Compound & Symmetry & Method & Contrast of the mask's dense lines [%] & Mask's difference in best focus between two pitches [nm] \\
\hline
BeTa$_{4}$Se$_{4}$S$_{4}$ & F-43m & Meep, on r²SCAN & 96.3 & 5.4 \\
Sb5Se8 & F-43m & Meep, on r²SCAN+rVV10 & 92.6 & 13.6 \\
ScRe2B4 & Immm & Meep, on r²SCAN & 95.8 & 5.9 \\
YIr$_{2}$Ge$_{2}$ & P4/nmm & Meep, on r²SCAN & 97.9 & 5.6 \\
Hf$_{5}$AuBi$_{2}$ & Cmcm & Meep, on r²SCAN & 93.2 & 6.8 \\
Tc$_{3}$Ge & P6$_{3}$/mmc & Meep, on r²SCAN & 92.4 & 9.5 \\
ScRu$_{2}$Al & Fm-3m & Meep, on r²SCAN & 92.1 & 11.2 \\